Calculated properties

formula  symmetry  method  result  lab value
Hf2Ni5N  Pmma  r2SCAN meta-GGA  mass density 11.40 g cm⁻³; energy above the lowest-energy combination of other phases 86 meV/atom; atomisation energy per atom 5.75 eV atom⁻¹; density of states at the Fermi energy 0.33 per eV per atom  -
triclinic YCoGaTe5  No. 2  r2SCAN+rVV10  mass density 5.90 g cm⁻³; energy above the lowest-energy combination of other phases 95 meV/atom; atomisation energy per atom 3.73 eV atom⁻¹; density of states at the Fermi energy 0.30 per eV per atom  -
orthorhombic CaCr2S4  No. 62  r2SCAN meta-GGA  mass density 3.60 g cm⁻³; energy above the lowest-energy combination of other phases -7 meV/atom; atomisation energy per atom 4.44 eV atom⁻¹  -
triclinic NiB8  No. 2  r2SCAN meta-GGA  mass density 3.59 g cm⁻³; energy above the lowest-energy combination of other phases 54 meV/atom; atomisation energy per atom 6.02 eV atom⁻¹; density of states at the Fermi energy 0.09 per eV per atom  -
Li5CoO4  P2/c  r2SCAN meta-GGA  mass density 3.38 g cm⁻³; energy above the lowest-energy combination of other phases 90 meV/atom; atomisation energy per atom 4.20 eV atom⁻¹  -
Zn2In2Se5  I-4  r2SCAN+rVV10  mass density 5.40 g cm⁻³; energy above the lowest-energy combination of other phases 6 meV/atom; atomisation energy per atom 3.21 eV atom⁻¹  -
YAl3S6  Cc  r2SCAN+rVV10  mass density 2.67 g cm⁻³; energy above the lowest-energy combination of other phases 120 meV/atom; atomisation energy per atom 4.84 eV atom⁻¹  -
Mg2SiO4  Imm2  r2SCAN meta-GGA  mass density 3.28 g cm⁻³; energy above the lowest-energy combination of other phases 251 meV/atom; atomisation energy per atom 5.61 eV atom⁻¹  Mg2SiO4 (olivine, Pnma): density = 3.22 g/cm³
hexagonal Pd6GaSb2  No. 189  r2SCAN meta-GGA  mass density 10.65 g cm⁻³; energy above the lowest-energy combination of other phases -22 meV/atom; atomisation energy per atom 4.15 eV atom⁻¹; density of states at the Fermi energy 0.17 per eV per atom  -
rhombohedral Rb3Au4In  No. 160  r2SCAN meta-GGA  mass density 7.21 g cm⁻³; atomisation energy per atom 2.56 eV atom⁻¹; density of states at the Fermi energy 0.214 per eV per atom  -
monoclinic Rh2Si2Se  No. 10  r2SCAN+rVV10  mass density 6.81 g cm⁻³; energy above the lowest-energy combination of other phases 69 meV/atom; atomisation energy per atom 5.48 eV atom⁻¹; density of states at the Fermi energy 0.28 per eV per atom  -
monoclinic Ba2SmMgN3  No. 7  r2SCAN meta-GGA  mass density 5.86 g cm⁻³; energy above the lowest-energy combination of other phases 99 meV/atom  -